First-principles data

r2SCAN on HSE06 geometries predicts that N on Si's site in zinc-blende SiGe [F-43m] (an ordered alloy, charge 0, spin 1/2, about Td symmetry, nucleus: Ge with 4 Si at 2.40 to 2.41 Å, 8.05 Å from the atom with the most spin, mean of 12 alike) (remark: rough, as it's sensitive to the k-mesh; the isotropic part lacks core polarization) has a ⁷³Ge Fermi contact hyperfine interaction of -4.54 MHz and a b(⁷³Ge) (hyperfine tensor with A∥ = a + 2b) of -0.11 MHz.